{"formula": "HfO2 (monoclinic, (001) orientation) on SiO2 (amorphous)", "case": "O atom (bonded to 1 Si at 1.71 Å and 2 Hf at 2.10 to 2.12 Å; 2.1 Å from the defect's centre; 0.5 Å into the monoclinic HfO2 from the interface) at an O vacancy (charge +2; 2.6 Å into the monoclinic HfO2 from the interface) in a stack", "xc": "PBEsol ΔSCF on HSE06 geometries", "remark": "atoms' shifts narrowly missed their lab check; one small model of the interface", "O 1s core-level shift (CLS) referenced to the same atom in the defect-free cell [eV]": 1.25, "initial-state term of ΔEB(O 1s) relative to the same atom in the defect-free model [eV]": 1.36, "final-state contribution to the O 1s core-level shift relative to the same atom without the defect [eV]": -0.11}
{"formula": "hydroxylated (0001) surface of α-Al2O3 with a bridging OH density of 15.3 nm⁻²", "case": "O atom (in C3H9HfO3; bonded to C and Hf; accepting an H bond from O; one of 3 alike) of the adsorbed product of the step O-H* + Hf(OMe)4 → O-Hf(OMe)3* + MeOH, adsorbed at a surface density of 0.73 × 10¹⁴ per cm²", "xc": "PBEsol ΔSCF on r2SCAN+rVV10 geometries", "remark": "not checked against measurements; the product may have lower forms", "ΔBE(O 1s) vs. O bonded to C and Hf in Hf(OMe)4(g) [eV]": -1.78}
{"formula": "InGaZnO4 in the amorphous state", "case": "O atom (of a hydroxyl; neighbours Ga at 1.86 Å (which has 4 O), Ga at 1.91 Å (4 O); H at 1.046 Å; 1.05 Å from the defect) at an O vacancy holding two H (charge +2; as one H on metal and a hydroxyl; the missing O was bonded to 1 In, 1 Ga and 1 Zn; nearest metals Zn at 1.9 Å, Ga at 2.0 Å, In at 2.5 Å, Ga at 2.7 Å and Ga at 3.1 Å)", "xc": "LAK ΔSCF on r2SCAN geometries", "remark": "a learned potential made the glass; without the cell's charged background, about 0.2 eV higher per unit of positive charge", "oxygen 1s core-level binding energy minus its mean value in the film without defects [eV]": 1.98}
{"formula": "wurtzite gallium nitride", "case": "vacancy–oxygen defect pair (V_Ga–O_N), charge -2, atom: O with 3 Ga at 1.89 to 1.90 Å, part of the defect", "xc": "PBEsol ΔSCF on r2SCAN geometries", "remark": "such values missed their lab check", "O 1s core-level binding energy shift relative to substitutional O on the N site in charge state +1 [eV]": -1.87}
{"formula": "bare NiAl(110) surface", "case": "O atom (bonded to C, and to Al of the surface) of intact adsorbed EtCOOH, adsorbed at a surface density of 1.08 × 10¹⁴ per cm²", "xc": "RPBE ΔSCF on r2SCAN+rVV10 geometries", "remark": "not checked against measurements", "core-level O 1s binding-energy shift (relative to O bonded to C in gaseous EtCOOH, after adding the adsorbate-free surface's work function) [eV]": -0.72}
{"formula": "amorphous In-Ga-Zn oxide (In:Ga:Zn = 2:3:1)", "case": "O atom (neighbours Ga at 1.86 Å (which has 3 O), Zn at 1.89 Å (3 O), In at 2.11 Å (5 O); 2.09 Å from the defect) at an O vacancy holding one H (charge +1; as H on metal; the missing O was bonded to 2 In, 1 Ga and 1 Zn; nearest metals Ga at 1.8 Å, In at 2.1 Å, Zn at 2.5 Å, In at 2.5 Å and In at 3.6 Å)", "xc": "r2SCAN ΔSCF", "remark": "not checked against measurements; a learned potential made the glass; without the cell's charged background, about 0.2 eV higher per unit of positive charge", "oxygen 1s core-level binding energy minus its mean value in the film without defects [eV]": 0.26}
{"formula": "SiO2 on Si0.75Ge0.25(110) strained to Si", "case": "O atom (bonded to 1 H at 0.96 Å and 1 Si at 1.61 Å with an angle of 123°; 5.7 Å into the amorphous SiO2 from the interface) in a stack", "xc": "r2SCAN ΔSCF on HSE06 geometries", "remark": "atoms' shifts narrowly missed their lab check; one small model of the interface", "EB − ⟨EB⟩ for O 1s (average taken inside the amorphous SiO2) [eV]": 0.31}
{"formula": "monoclinic hafnium oxide", "sg": "#14", "case": "oxygen vacancy, charge +2, on the O site with 3 Hf at 2.04 to 2.14 Å, atom: O with 4 Hf at 2.08 to 2.40 Å, 2.1 Å from the defect", "xc": "PBEsol ΔSCF on r2SCAN geometries", "remark": "such values missed their lab check", "ΔEB(O 1s) relative to the same site in the perfect lattice [eV]": 0.82, "O 1s core-level binding energy shift relative to the average over O sites in the perfect crystal [eV]": 1.06}
{"formula": "bare TiN(100) surface", "case": "O atom (bonded to Ti of the surface) of reacted N2O (split into N2 (on Ti) and O (on Ti)), adsorbed at a surface density of 0.86 × 10¹⁴ per cm²", "xc": "r2SCAN ΔSCF on r2SCAN+rVV10 geometries", "remark": "not checked against measurements; other products may be lower", "O 1s BE shift (after adding the work function of the surface without adsorbates, reference: O attached to N in N2O vapor) [eV]": -10.15, "O 1s BE shift, initial-state part (adsorbate-free surface WF added, reference: O bonded to N in gas-phase N2O) [eV]": -5.48, "final-state relaxation contribution to the O 1s chemical shift from oxygen bonded to nitrogen in the free N2O molecule, vacuum-referenced by adding the adsorbate-free surface's work function [eV]": -4.67}
{"formula": "aluminum-doped HfO2/SiO2 on (001) silicon", "case": "O atom (bonded to 2 Hf at 1.88 to 1.98 Å with an angle of 136°; 4.0 Å into the amorphous HfO2 from the SiO2/HfO2 interface nearest the channel's upper face) in a stack", "xc": "r2SCAN ΔSCF on HSE06 geometries", "remark": "atoms' shifts narrowly missed their lab check; one small model of the interface; a final state kept from drawing electrons into an empty level; includes this model's interface dipole", "O 1s core-level shift (CLS) from the average BE inside the amorphous SiO2 covering the channel's upper face [eV]": -1.41}
{"formula": "bixbyite indium oxide", "sg": "#206", "case": "phosphorus at the indium position, charge +2, on the In site with 6 O at 2.13 to 2.23 Å, atom: O with 1 P at 1.59 Å and 3 In at 2.37 to 2.44 Å, 1.6 Å from the defect", "xc": "HSE06 ΔSCF on r2SCAN geometries", "remark": "such values missed their lab check", "O 1s XPS chemical shift relative to the defect-free host [eV]": 2.31}
{"formula": "amorphous In-Zn oxide (In:Zn = 1:5)", "case": "O atom (of a hydroxyl; neighbours Zn at 2.07 Å (which has 4 O), Zn at 2.08 Å (4 O), In at 2.30 Å (5 O); H at 0.973 Å; 0.97 Å from the defect) at an O vacancy holding two H (charge +2; as one H on metal and a hydroxyl; the missing O was bonded to 3 In; nearest metals In at 2.1 Å, In at 2.2 Å, In at 2.9 Å, Zn at 3.5 Å and In at 3.6 Å)", "xc": "LAK ΔSCF on r2SCAN geometries", "remark": "a learned potential made the glass; without the cell's charged background, about 0.2 eV higher per unit of positive charge", "oxygen 1s core-level binding energy minus its mean value in the film without defects [eV]": 1.93}